With GGA-PBEsol, we obtain for a neutral Zn monovacancy (next to 2 V and 10 Zn) in VZn$_7$ in Fm$\bar{3}$m, No. 225 (32 atoms/cell) a density of states within about 0.4 eV of the Fermi level of 0.519 states/eV per atom and a spin polarisation near the Fermi level of -3.87 %.
With HSE, we obtain for the (010) surface of BiIn$_3$S$_6$ in P2$_1$/m, No. 11 (3.9 Å thick film) a calculated band gap of 2.8 eV.
With HISS, we obtain for a (001) slab of HfSbTi$_2$ (~8 Å thick, indexed on the ordered crystal's axes, outermost Ti replaced by Nb) a work function of 4.3 eV.
Calculations on a neutral La monovacancy in Al$_3$CuGa$_4$La$_2$ in P$\bar{4}$m2, No. 115 (30 atoms/cell) with N12 (remark: doubtful: the average over energy may be far from the value at the Fermi level itself, and can even change the other way) yield a density of states within about 0.4 eV of the Fermi level of 0.357 states/eV per atom.
Calculations on B$_2$Fe$_5$Ge in I4/mcm, No. 140 with r²SCAN yield a density of states within about 0.4 eV of the Fermi level of 0.527 states/eV per atom, a spin polarisation near the Fermi level of -44.77 % and a largest spin moment on one atom of 2.638 μB.
Calculations on Au-site Li (site 1 of 3) in Au$_4$Ca$_2$Ga$_3$Mg in P$\bar{4}$m2, No. 115 (on 1 of 16 sublattice sites) with r²SCAN yield a lattice constant a of 4.332 Å, a lattice constant c of 11.00 Å, a mean distance from the doped site to its 4 nearest neighbours of 2.641 Å and a change in volume per atom of -0.293 %.
Calculations on LuNaPo$_2$ in R$\bar{3}$m, No. 166 with HSE yield an energy of formation of -1.2 eV per atom.
With DFT-LDA, we obtain for Ba$_5$LiNb$_4$O$_{15}$ in R$\bar{3}$m, No. 166 a density of states within about 0.4 eV of the Fermi level of 0.148 states/eV per atom.
Calculations on neutral Pd on the Au site in AuLaPdSn$_2$ in P$\bar{1}$, No. 2 (30-site supercell, all Δμ = 0 relative to the elemental phases) with HSE (remark: doubtful: it includes the strain energy of another functional's geometry) yield a defect formation energy of -0.7 eV.
Calculations on the (110) surface of Cd$_2$OTe in I$\bar{4}$2d, No. 122 (4.1 Å thick film) with r²SCAN yield a calculated smallest direct gap of 2.233 eV.
With r2SCAN+rVV10, we obtain for the (11$\bar{2}$0) surface of Pb$_2$S$_2$SeSn in P$\bar{3}$m1, No. 164 (8.4 Å thick film) (remark: doubtful: it includes the strain energy of another functional's geometry) a surface energy of 0.4 J/m².
With HSE, we obtain for the (100) surface of O$_2$Pb in Pnma, No. 62 (12.2 Å thick film) a calculated smallest direct gap of 0.949 eV.
Calculations on AsRu$_2$S$_2$Sb in P2$_1$, No. 4 with PET-OMAD-S (machine-learned potential) yield a shear modulus (Hill average) of 93.50 GPa, a Young's modulus (Hill average) of 230.4 GPa, a highest zone-centre vibration of the computed cell of 442.1 cm⁻¹, an energy of mixing from RuAsS and RuSbS in the P21 structure of 4.396 meV/atom, a Poisson's ratio (Hill average) of 0.232 and a longitudinal speed of sound in a polycrystal of 5.978 km/s.
Calculations on Ir$_8$RhTi$_3$ in P2/m, No. 10 with GGA-PBEsol yield a shear modulus (Hill average) of 179.2 GPa, a Young's modulus (Hill average) of 452.9 GPa, a highest zone-centre vibration of the computed cell of 264.1 cm⁻¹, a Poisson's ratio (Hill average) of 0.264, a longitudinal speed of sound in a polycrystal of 5.633 km/s and a transverse speed of sound in a polycrystal of 3.192 km/s.
With GGA-PBEsol, we obtain for a neutral N vacancy (next to 6 Sc) in YSc7N8 in Fm-3m (32-atom cell, from the pure elements) (remark: doubtful) a defect formation energy of 3.3 eV.
With HSE, we obtain for ordered Sn$_{0.125}$Si$_{0.875}$C in Pmm2, No. 25 a calculated widest gap near the Fermi level of 1.768 eV and a calculated gap between filled and empty levels of 1.768 eV.
With HSE, we obtain for I-site Br (2-fold site) in a sheet of IOSc (25% Br doping) (remark: doubtful) an ionization potential of 6.4 eV.
Calculations on the (100) surface of YTaGe in P4/nmm (8.0 Å film) with r²SCAN yield a mean distance to the nearest neighbour of 2.794 Å, a distance between the film's outermost nuclei of 6.207 Å and a shortest distance between two atoms of 2.688 Å.
With HSE, we obtain for a (10-10) film of Zr3RhCo2Ga3 (about 12 Å thick (on the ordered crystal's own axes), with Ni for the outermost Co) a density of states within about 0.2 eV of the Fermi level of 0.525 states/eV per atom.
With TM, we obtain for Mg-site In (8-fold site) in Ag$_3$GaMg$_4$ in P4/mmm, No. 123 (on 1 of 16 sublattice sites) (remark: doubtful) a density of states within about 0.4 eV of the Fermi level of 0.328 states/eV per atom.
With r2SCAN+SOC, we obtain for the (100) surface of RuTaZr in I4mm, No. 107 (11.1 Å thick film) a density of states within about 0.2 eV of the Fermi level of 0.670 states/eV per atom.
With GGA-PBEsol, we obtain for a neutral Si self-interstitial in PdSi$_2$Zr$_2$ in P4/mbm, No. 127 (40-site supercell, all Δμ = 0 relative to the elemental phases) a defect formation energy of 1.0 eV.
With r²SCAN, we obtain for S-site I (site 1 of 2) in S$_2$SeTe$_2$Zn$_5$ in Cm, No. 8 (on 1 of 6 sublattice sites) a lattice constant a of 13.60 Å, a lattice constant b of 4.162 Å, a lattice constant c of 10.02 Å, a mean distance from the doped site to its 4 nearest neighbours of 2.857 Å and a change in volume per atom of 4.488 %.
Calculations on Ca-site Mg in Au$_4$Ca$_3$Y in Im$\bar{3}$m, No. 229 (on 1 of 12 sublattice sites) with vdW-DF3-opt1 yield a density of states within about 0.4 eV of the Fermi level of 0.615 states/eV per atom.
With r²SCAN, we obtain for the (100) surface of CuPd$_6$Zn$_2$ in Fmmm, No. 69 (8.0 Å thick film) a mean distance to the nearest neighbour of 2.557 Å, a distance between the film's outermost nuclei of 6.083 Å and a shortest distance between two atoms of 2.534 Å.
Calculations on a neutral O interstitial in N$_3$NbTa$_2$ in P6$_3$/mmc, No. 194 (48-site supercell, all Δμ = 0 relative to the elemental phases) with GGA-PBEsol yield a defect formation energy of 2.3 eV.
With r2SCAN+D3(BJ), we obtain for As substituting for S (next to 1 Hf, 1 Sn and 1 Zr) in HfZrSn2S8 in C2/m (1 in 32) a net spin moment of the cell of 1 μB and a largest spin moment on one atom of 0.422 μB.
Calculations on Nb$_2$S$_6$V in Cm, No. 8 with r2SCAN+D3(BJ) yield a density of 4.167 g/cm³, a mean distance to the nearest neighbour of 2.420 Å, a lattice constant a of 5.706 Å, a lattice constant b of 9.881 Å, a lattice constant c of 6.356 Å and a β of the conventional cell of 107.4 °.
With HISS, we obtain for Ta2Ir5RuSi4 in I4/mmm a calculated band gap of 0.0 eV.
With GAM, we obtain for Al-site Ge in Al$_2$CoS$_4$ in I4$_1$/amd, No. 141 (on 1 of 8 sublattice sites) (remark: not the ground state) a net spin moment of the cell of 11 μB and a largest spin moment on one atom of 2.273 μB.
With rVV10, we obtain for a 2D sheet of ReW₂S₃Se₃ in Cm, no. 8 (1L) a cleavage energy of 0.5 J/m².
With DFT-LDA, we obtain for Ti-site Co in ordered Zr$_{0.5}$Ti$_{0.5}$Te$_2$ in P2/m, No. 10 (on 1 of 4 sublattice sites) a density of states within about 0.4 eV of the Fermi level of 0.520 states/eV per atom.